At the r2SCAN+rVV10 and r2SCAN level, monoclinic BaIn₂As₂ (No. 10) shows a wavenumber of the most intense infrared band of 172 cm-1, an intensity of the strongest infrared line of 189 km/mol, a sum of IR intensities of 1271 km/mol and a max. polar LO freq. of 215 cm-1.
According to r2SCAN+rVV10, orthorhombic Sr₂BiGaSe₅ (No. 36) has a specific heat capacity at constant volume cV (T = 298 K) of 0.255 J g⁻¹ K⁻¹.
According to r2SCAN, tetragonal MgGaAlO₄ (No. 91) has a specific heat capacity at constant volume cV (T = 298 K) of 0.655 J g⁻¹ K⁻¹.
At the HSE06 level, tetragonal Cs₃ZnCl₅ (No. 140) shows an ε_inf of 2.59, a refractive index of 1.61, a birefringence Δn of 0.002, a below-gap reflectance of 0.054 and a high-frequency polarizability α∞ of 24.6 Å³ per formula unit.
At the HSE06 + SOC level, electrons in SrCa2Te3 (P-3m1) shows a maximum S²σ/τ at room temperature of 10 ×10¹⁰ W/(m K² s), a maximum S²σ/τ at 600 K of 28 ×10¹⁰ W/(m K² s) and a maximum S²σ/τ at 900 K of 50 ×10¹⁰ W/(m K² s).
According to r2SCAN+U, monoclinic sodium hexachlorotitanate(III) (Na₃TiCl₆) (No. 14) has a nearest-neighbour Ti–Cl distance of 2.44 angstrom and a nearest-neighbour Na–Cl distance of 2.71 angstrom.
At the r2SCAN+rVV10 level, cubic Ba₂AgAs (No. 225) (temperature: 300 K) shows a κph of 1.1 W/m-K, a lattice contribution to thermal conductivity in the isotopically pure limit of 1.1 W/m-K, a phonon thermal conductivity for a grain size of 100 nm of 0.91 W/m-K, a lattice thermal diffusivity of 0.83 mm²/s, a CV of 1.29 MJ/(m³ K) and a specific-heat-weighted anharmonic phonon linewidth in percent of frequency of 3.2.
At the r2SCAN level, hexagonal Zr₃RhIrIn₃ (No. 174) shows a phonon energy at which the cumulative resistivity at 77 K reaches 50% of its total of 12 meV.